Simulation summary

- Pr3Cu4Sn4 [Immm], (114) face: DFT-r2SCAN surface energy 1.04 J/m2
- Mg2ZnAs2 [P3m1]: DFT-HSE06 calculated least direct gap 1.44 eV
- InGa2AlO6 [Cm]: DFT-r2SCAN hole self-trapping energy 0.76 eV, depth of the self-trapped hole's level 1.92 eV
- Co4Au5 [I4/mmm]: DFT-r2SCAN (remark: the magnetic order is undecided) magnetic moment 0.00 μB/atom
- MoBe16Sn7Ge8As32 [P-4]: HSEsol volume 20.5 Å³/atom
- NaYHgS3 [Cmcm], (130) face: HSE06, as a correction to r2SCAN+rVV10 (remark: the crystal distorts in a learned potential) ionisation energy by HSE06 5.59 eV, electron affinity by HSE06 3.11 eV
- Sc6GeSe5 [C2/m]: DFT-r2SCAN formation energy -1.72 eV/atom
- AuP [Imma]: DFT-HSE06 formation energy -0.18 eV/atom
- LiAlSe2 [Pna21], (110) face: DFT-r2SCAN surface energy 0.53 J/m2
- CuGaSeS [I212121]: DFT-r2SCAN density 5.04 g/cm³, energy above competing phases 8 meV/atom, cohesive energy 3.69 eV/atom
- Cu2CdIn2Se5 [Cm], neutral Se vacancy: r2SCAN+rVV10 change of the net moment by a vacancy 0.00 μB
- Y7TaPd40Sn8 [I4/mmm]: DFT-PBEsol formation energy -0.68 eV/atom
- Ca8Y7Bi8GaSe32 [Cm]: HSEsol magnetic moment 0.00 μB/atom
- Cu3AsSe3S [Cm]: DFT-r2SCAN energy of the cheapest swap of two unlike atoms 1.07 eV
- Ni2O(SO4) [C2/m]: DFT-HSE06 volume 12.3 Å³/atom
- In2SbP [I-42d]: r2SCAN+rVV10 calculated band gap 0.48 eV
- Chevrel-phase Mo3S4: r2SCAN+rVV10 bulk modulus 77 GPa
- TlSc3N2 [P63/mmc]: DFT-r2SCAN share of the equilibrium shape on {0001} 13.5 %
- ZrNb2Tc [Immm]: DFT-r2SCAN formation energy -0.24 eV/atom
- Ho3ScO6 [R-3]: DFT-r2SCAN depth of the self-trapped hole's level 1.41 eV, hole self-trapping energy 0.44 eV
- Sr2RuTaO6 [C2/m]: DFT-r2SCAN magnetic moment 0.10 μB/atom
- NdPd2Ge [Pnma], (101) surface: DFT-r2SCAN surface energy 1.19 J/m2
- langasite-type Ba3Ga3TaSi2O14: the study of doping limits (r2SCAN, against HSE06's band edges) n-type doping limit below the conduction-band bottom 0.66 eV, p-type doping limit above the valence-band top 1.73 eV
- Mg3Se2S [Cc]: r2SCAN+U, scaled to measurement energy of Mn²⁺'s emission from r2SCAN+U 2.41 eV